With DFT-HSE06, we obtain for a Si dangling bond back-bonded to two Si atoms and one O atom near the interface of the HfO<sub>2</sub>/nitrided SiO<sub>2</sub>/Si(001) stack (0.4 Å into the Si from interface 4, the lower (001) face of Si against SiO2) (remark: one site in one model; this method failed its lab check) a vertical level above valence band of Si (charge -1 to 0) of 0.52 eV, a relaxation energy after the vertical transition (charge -1 to 0) of 0.57 eV and a mass-weighted displacement ΔQ between the charge states (0/-1) of 3.2 amu^½ Å.